crystal & space group & method & result \\
\hline
Ac2NSeI & C2/m & r2SCAN & cell parameter a 16.65 Å; unit cell dimension b 4.297 Å; c 9.996 Å; density ρ 6.987 g/cm³; mean distance to the closest neighbouring atom 2.824 Å; β (conventional cell) 116.4 degrees \\
SnCaTeO$_{6}$ & #149 & r2SCAN & cell parameter a 5.282 Å; c 5.006 Å; density ρ 5.249 g/cm³; mean distance to the closest neighbouring atom 2.002 Å \\
PtVS$_{3}$Te & #156 & r2SCAN+rVV10 & cell parameter a 3.510 Å; c 11.80 Å; density ρ 6.193 g/cm³; mean distance to the closest neighbouring atom 2.436 Å \\
Ti5Ga & Cmmm & r2SCAN & cell parameter a 4.031 Å; unit cell dimension b 12.30 Å; c 4.008 Å; density ρ 5.166 g/cm³; mean distance to the closest neighbouring atom 2.842 Å; average distance from Ga to its 12 nearest neighbors 2.853 Å \\